First-principles data

Calculations on a neutral oxygen-site vacancy (site 5 of 5) in orthorhombic TaVO5 in Pmc2_1, #26 (28-atom cell) with PBEsol yield a net spin magnetic moment per cell of 2 μ_B and a highest spin magnetic moment among all atomic sites of 0.657 μ_B. With N12, we obtain for a neutral N interstitial in Ta5WMo6 in Immm (24-atom cell) an electronic density of states near the Fermi level (within about 0.4 eV) of 0.588 states/eV per atom. Calculations on a (11-20) slab of hexagonal Ta2CN in P-6m2, #187 (7.4 Å film) with PBEsol yield a WF of 4.42 eV. With PBEsol, we obtain for a (0001) slab of rhombohedral Zr3N2 in R-3c, #167 (10.4 Å film) an electronic density of states near the Fermi level (within about 0.2 eV) of 0.754 states/eV per atom. Calculations on Au substituting for Ni (next to 4 Ni, 4 Pd and 4 Pt) in FePtPd2Ni4 in Pmmm (1 in 16) with LDA yield an electronic density of states near the Fermi level (within about 0.4 eV) of 1.209 states/eV per atom, a spin polarisation of the electronic states near the Fermi level of -40.15 %, a net spin magnetic moment per cell of 24.49 μ_B and a highest spin magnetic moment among all atomic sites of 2.988 μ_B. With HSE06, we obtain for Au substituting for Ag in TiAg2Al9 in P4/mmm (1 in 8) a substitutional energy of -0.81 eV. Calculations on a neutral nitrogen-site vacancy (next to 1 Hf and 5 Ti) in monoclinic HfTi4C2N3 in C2/m, #12 (30-atom cell, from the pure elements) with optPBE-vdW (remark: doubtful: it includes the strain energy of another functional's geometry) yield a defect formation energy of 3.05 eV. With HSE06, we obtain for a (100) slab of tetragonal Au4GaSnSb2 in I4/mmm, #139 (5.6 Å film) (remark: doubtful: it includes the strain energy of another functional's geometry) a surface energy of 0.41 J m-2. With HSE06, we obtain for trigonal TlGeVCl6 in P312, #149 a computed gap between the highest occupied and lowest unoccupied levels of 1.845 eV and a highest spin magnetic moment among all atomic sites of 1.848 μ_B. With mBEEF, we obtain for rhombohedral Cs2K2CdAsP in R3m, #160 a direction-averaged hole mass mh (harmonic mean) of 1.677 m_e and a mixing enthalpy with respect to R-3m Cs2K2CdP2 and R-3m Cs2K2CdAs2 of 0.831 meV per atom. Calculations on a copper substitutional on ruthenium in tetragonal CaRu2BGe2 in P4/mmm, #123 (1 in 8) with r2SCAN yield a lattice parameter along the a axis of 4.145 angstrom, a c of 5.508 angstrom, an average nearest-neighbor distance at the 2-coordinate dopant site of 2.046 angstrom and a relative variation of the volume per atom of -0.107 %. Calculations on a bismuth substitutional on cadmium in chalcopyrite CdSiP2 (1 in 10) with TASK yield a net spin magnetic moment per cell of 0.990 μ_B and a highest spin magnetic moment among all atomic sites of 0.262 μ_B. Calculations on the (100) surface of HfNb2Sn in P21/m (12.7 Å film) with HSE12 yield a computed band-gap energy of 0.00 eV. With PBEsol, we obtain for tetragonal V3Mo2Ru in P4/mmm, #123 an atomic volume of 13.7 Å3/atom. With r2SCAN, we obtain for a (001) slab of tetragonal ZrVGe in I4/mmm, #139 (21.6 Å film) a mean nearest-neighbour (NN) spacing of 2.651 angstrom, a slab thickness between the outermost nuclei of 19.13 angstrom and a closest atom–atom distance of 2.615 angstrom. Calculations on monoclinic Ca4Zn4AsP3H4 in Cm, #8 with GW (G₀W₀@PBEsol) yield a computed band-gap energy of 1.66 eV.